Computed values

[DFT-PBEsol] monoclinic Zr₂TaNbO₈F₂ (P2, monoclinic), (001)-plane biaxial strain: +0.75%: lowest optical phonon at the zone centre (negative if imaginary) = 96.99 cm⁻¹
[rev-vdW-DF2] SbNO (Cc), -0.5% biaxial strain in the (001) plane (remark: doubtful: it relaxed to a cell whose proportions differ from the given one's by over 8%): lowest optical phonon at the zone centre (negative if imaginary) = 167.7 cm⁻¹
[DFT-r2SCAN] CGe2Si5 (I-42m), +2.25% shear strain between [110] and [001]: lowest optical phonon at the zone centre (negative if imaginary) = 157.8 cm⁻¹
[MACE-MPA-0 (machine-learned potential)] NaMg4Sb3 (P4/mmm), at 2 GPa: lowest optical phonon at the zone centre (negative if imaginary) = -42.88 cm⁻¹
[DFT-r2SCAN] CuGa3As2Se2 (P-4m2), at 4.5 GPa: lowest optical phonon at the zone centre (negative if imaginary) = 54.05 cm⁻¹
[DFT-PBEsol] tetragonal ScInBiO₂ (I4mm, tetragonal), +2.4% biaxial (001) strain at constant perpendicular cell length: lowest optical phonon at the zone centre (negative if imaginary) = -29.36 cm⁻¹
[GAM] rhombohedral In₃Ga₂P₂Sb₃ (R3m, rhombohedral): lowest optical phonon at the zone centre (negative if imaginary) = 28.39 cm⁻¹
[DFT-PBEsol] hexagonal Ti₂PdN (P6₃/mmc, hexagonal): lowest optical phonon at the zone centre (negative if imaginary) = 60.15 cm⁻¹, resistivity from phonons at 300 K (in the basal plane) = 27.46 μΩ cm, resistivity from phonons at 300 K (along c) = 40.78 μΩ cm, electron-phonon coupling constant λ = 0.448, electrons' mean free path at 300 K = 4.039 nm